According to Stillinger-Weber (force field), a sheet of WMoTe4 (-2% biaxial strain in its plane) has a strain energy E$_{s}$ of 10.12 meV atom⁻¹ and an average in-plane stress (tensile positive) of -2.281 N/m.
At the MACE-MPA-0 (machine-learned potential) level, monoclinic Cu$_{2}$CdSnO$_{4}$ [C2/m, No. 12] (+1.5% biaxial strain in the (001) plane, other dimensions held) shows a strain energy E$_{s}$ of 5.353 meV atom⁻¹ and a mean in-plane stress (negative in compression) of 3.765 GPa.
According to GGA-PBEsol, orthorhombic TaSiCSn [Pmm2, No. 25] (-0.8% biaxial strain in the (001) plane) (remark: doubtful) has a strain energy E$_{s}$ of 1.458 meV atom⁻¹.
At the rigid-ion Morse (force field) level, rhombohedral ordered Mg$_{0.8}$Zn$_{0.2}$O [R$\bar{3}$m, No. 166] (+3% biaxial strain in the (10-10) plane, other dimensions held) shows a strain energy E$_{s}$ of 20.02 meV atom⁻¹ and a mean in-plane stress (negative in compression) of 10.49 GPa.
According to rigid-ion Morse (force field), Zr3TiO8 [I-42m] (+1% biaxial strain in the (001) plane) has a strain energy E$_{s}$ of 4.247 meV atom⁻¹ and a mean in-plane stress (negative in compression) of 5.966 GPa.
According to GFN1-xTB (tight binding), orthorhombic ordered W$_{0.5}$Mo$_{0.5}$Se$_{2}$ [Pmmn, No. 59] (-4.5% uniaxial strain along [001]) has a strain energy E$_{s}$ of 20.18 meV atom⁻¹ and a uniaxial stress (+ tensile, − compressive) of -7.811 GPa.
At the r2SCAN meta-GGA level, orthorhombic Ba$_{2}$TiSnO$_{6}$ [Amm2, No. 38] (+1% uniaxial strain along [001]) shows a strain energy E$_{s}$ of 0.717 meV atom⁻¹ and a uniaxial stress (+ tensile, − compressive) of 2.014 GPa.
According to revPBE+D3(BJ), demicheleite-(Br) (BiSBr) (-4.5% biaxial strain in the (100) plane) has a strain energy E$_{s}$ of 28.80 meV atom⁻¹ and a mean in-plane stress (negative in compression) of -4.316 GPa.
According to GGA-PBE, trigonal AuCuSn$_{2}$ [P3m1, No. 156] (-2.4% biaxial strain in the (0001) plane) (remark: doubtful) has a strain energy E$_{s}$ of 12.14 meV atom⁻¹.
According to GGA-PBEsol, trigonal Al$_{2}$Cu [P$\bar{3}$m1, No. 164] (+1% biaxial strain in the (0001) plane) (remark: doubtful) has a strain energy E$_{s}$ of 1.588 meV atom⁻¹.
According to SevenNet-0 (machine-learned potential), orthorhombic ordered PbZr$_{0.5}$Ti$_{0.5}$O$_{3}$ [Pmm2, No. 25] (-0.75% biaxial strain in the (001) plane) has a strain energy E$_{s}$ of 0.587 meV atom⁻¹ and a mean in-plane stress (negative in compression) of -0.849 GPa.
According to Tersoff (force field), monoclinic ordered Ge$_{0.25}$Si$_{0.75}$ [P2/m, No. 10] (+0.5% uniaxial strain along [100]) has a strain energy E$_{s}$ of 0.264 meV atom⁻¹ and a uniaxial stress (+ tensile, − compressive) of 0.821 GPa.
At the rigid-ion Morse (force field) level, Sr2TiSnO6 [Fm-3m] (-1.6% uniaxial strain along [110]) shows a strain energy E$_{s}$ of 2.536 meV atom⁻¹ and a uniaxial stress (+ tensile, − compressive) of -4.025 GPa.
According to GFN1-xTB (tight binding), PtS [P42/mmc] (+0.5% biaxial strain in the (100) plane) has a strain energy E$_{s}$ of 0.463 meV atom⁻¹ and a mean in-plane stress (negative in compression) of 0.749 GPa.
According to r2SCAN meta-GGA, tetragonal ZnCu$_{2}$ [I4/mmm, No. 139] (+2% biaxial strain in the (001) plane) (remark: doubtful) has a strain energy E$_{s}$ of 0.940 meV atom⁻¹.
At the rigid-ion Morse (force field) level, trigonal GeTi$_{3}$O$_{8}$ [P312, No. 149] (-3% uniaxial strain along [0001]) (remark: doubtful) shows a strain energy E$_{s}$ of 7.019 meV atom⁻¹ and a uniaxial stress (+ tensile, − compressive) of -3.231 GPa.
At the GGA-PBEsol level, rhombohedral ScAlO$_{3}$ [R32, No. 155] (-0.75% biaxial strain in the (11-20) plane) shows a strain energy E$_{s}$ of 1.416 meV atom⁻¹ and a mean in-plane stress (negative in compression) of -2.845 GPa.
At the PET-MAD-S 1.6 (machine-learned potential) level, tetragonal Ga$_{2}$AlAs$_{3}$ [P$\bar{4}$m2, No. 115] (+4.5% biaxial strain in the (110) plane) shows a strain energy E$_{s}$ of 28.75 meV atom⁻¹ and a mean in-plane stress (negative in compression) of 4.383 GPa.
According to PBE+D3(BJ), monoclinic Li$_{2}$TeO$_{3}$ [C2/c, No. 15] (-3.6% biaxial strain in the (001) plane, other dimensions held) has a strain energy E$_{s}$ of 12.69 meV atom⁻¹ and a mean in-plane stress (negative in compression) of -4.252 GPa.
According to bond-order (force field), tetragonal ordered Cd$_{0.2}$Zn$_{0.8}$Te [I$\bar{4}$m2, No. 119] (+0.5% biaxial strain in the (001) plane) has a strain energy E$_{s}$ of 0.228 meV atom⁻¹ and a mean in-plane stress (negative in compression) of 0.254 GPa.
According to r2SCAN+D3(BJ), rock-salt BaSe [Fm$\bar{3}$m, No. 225] (+0.75% biaxial strain in the (001) plane) has a strain energy E$_{s}$ of 0.986 meV atom⁻¹ and a mean in-plane stress (negative in compression) of 0.746 GPa.
At the GGA-PBEsol level, hexagonal CdTe [P6$_{4}$22, No. 181] (+2% uniaxial strain along [0001]) shows a strain energy E$_{s}$ of 1.583 meV atom⁻¹ and a uniaxial stress (+ tensile, − compressive) of 0.913 GPa.
At the PET-OMat-S (machine-learned potential) level, orthorhombic FeIrP [Amm2, No. 38] (-2% biaxial strain in the (001) plane) shows a strain energy E$_{s}$ of 7.280 meV atom⁻¹ and a mean in-plane stress (negative in compression) of -4.472 GPa.
At the SevenNet-0 (machine-learned potential) level, trigonal ordered W$_{0.5}$Mo$_{0.5}$N [P3m1, No. 156] (-2% biaxial strain in the (0001) plane) shows a strain energy E$_{s}$ of 18.42 meV atom⁻¹ and a mean in-plane stress (negative in compression) of -14.89 GPa.
According to PET-OMAD-S (machine-learned potential), 8H-SiC (+1% uniaxial strain along [1-100]) has a strain energy E$_{s}$ of 1.444 meV atom⁻¹ and a uniaxial stress (+ tensile, − compressive) of 4.391 GPa.
At the PET-OMat-S (machine-learned potential) level, CsCl-type NiMn (+3% shear strain between [001] and [110]) shows a strain energy E$_{s}$ of 3.396 meV atom⁻¹ and a shear stress of 2.950 GPa.
According to MACE-MPA-0 (machine-learned potential), monoclinic RuPd$_{2}$NiSi$_{4}$ [Pm, No. 6] (-1.2% uniaxial strain along [100]) has a strain energy E$_{s}$ of 1.296 meV atom⁻¹ and a uniaxial stress (+ tensile, − compressive) of -2.522 GPa.
According to MACE-MPA-0 (machine-learned potential), orthorhombic In$_{4}$Al$_{2}$N$_{3}$As$_{3}$ [Pmm2, No. 25] (-3% biaxial strain in the (001) plane, other dimensions held) (remark: doubtful: it relaxed to a cell whose proportions differ from the given one's by over 8%) has a strain energy E$_{s}$ of 20.33 meV atom⁻¹ and a mean in-plane stress (negative in compression) of -5.990 GPa.
At the PET-OMat-S (machine-learned potential) level, monoclinic ordered Ge$_{0.5}$Si$_{2.5}$N$_{4}$ [Pm, No. 6] (+0.5% biaxial strain in the (010) plane) shows a strain energy E$_{s}$ of 0.889 meV atom⁻¹ and a mean in-plane stress (negative in compression) of 2.528 GPa.
At the PET-OMAD-S+D3(BJ) (machine-learned potential) level, monoclinic ordered Ga$_{0.75}$Al$_{0.25}$P$_{0.5}$As$_{0.5}$ [Pm, No. 6] (-0.8% biaxial strain in the (001) plane) shows a strain energy E$_{s}$ of 1.312 meV atom⁻¹ and a mean in-plane stress (negative in compression) of -1.268 GPa.
According to GGA-PBE, orthorhombic ordered Zr$_{0.5}$Ti$_{0.5}$O$_{2}$ [P2$_{1}$2$_{1}$2, No. 18] (-1% biaxial strain in the (010) plane) has a strain energy E$_{s}$ of 2.489 meV atom⁻¹ and a mean in-plane stress (negative in compression) of -3.212 GPa.
At the optB88-vdW level, a sheet of ZrSnS2Se2 (+2% uniaxial strain along a shortest lattice vector) (remark: doubtful: this method may have relaxed the cell to another structure than the given one) shows a strain energy E$_{s}$ of 2.140 meV atom⁻¹.